Calculations on ZrNbPd12Sb2 [No. 139] with DFT (r2SCAN) yield an E_f of -0.49 eV atom⁻¹.
Calculations on Rh4CoNi4 [No. 139] with PET-OMat-S (machine-learned potential) yield an E_f of 0.04 eV atom⁻¹.
With AM05, we obtain for SnGe2SiTe4S4 [No. 3] (remark: doubtful: it includes the strain energy of another functional's geometry) an E_f of -0.17 eV atom⁻¹.
With DFT (LDA), we obtain for Ca8Mg2Rh [C2/m] (remark: doubtful: it includes the strain energy of another functional's geometry) an E_f of -0.10 eV atom⁻¹.
Calculations on SrBiBS4 [No. 12] with hybrid DFT (HSE06) (remark: doubtful: it includes the strain energy of another functional's geometry) yield an E_f of -0.97 eV atom⁻¹.
Calculations on Mg5Zn [P4/mmm] with hybrid DFT (HSE06) (remark: doubtful: it includes the strain energy of another functional's geometry) yield an E_f of 0.00 eV atom⁻¹.
Calculations on CdGePAs [No. 9] with DFT (r2SCAN) yield an E_f of -0.16 eV atom⁻¹.
With DFT (r2SCAN), we obtain for VZn3Pt5 [No. 44] (remark: doubtful: the cells may be in different spin or electronic states, so their differences needn't come from the stated change) an E_f of -0.44 eV atom⁻¹.
With DFT-PBEsol, we obtain for Mn4GaAl5 [No. 12] an E_f of -0.18 eV atom⁻¹.
With DFT-PBEsol, we obtain for Lu4Pd3PtSi4 [C2] (remark: doubtful: it relaxed to a cell whose proportions differ from the given one's by over 8%) an E_f of -0.96 eV atom⁻¹.
Calculations on Y2Ga4ScAlN8 [No. 38] with DFT-PBEsol yield an E_f of -0.98 eV atom⁻¹.
With SevenNet-0 (machine-learned potential), we obtain for Hf6CuZn5 [No. 71] an E_f of -0.19 eV atom⁻¹.